Simulation summary

Q: What does SevenNet-l3i5 (machine-learned potential) give for CsHF2 (space group R-3m)?
A: The volume is 23 Å³ per atom.

Q: What does DFT (r2SCAN) give for monoclinic ordered Ga₀.₄Al₀.₆As (space group C2)?
A: The volume is 23 Å³ per atom.

Task: estimate the hybrid DFT (HSE06) result for Sc2LaCu (space group P4mm).
Answer: volume 25 Å³ per atom

Q: What does MACE-MPA-0 (machine-learned potential) give for HfSeH2 (space group Pmn21)?
A: The volume is 12 Å³ per atom.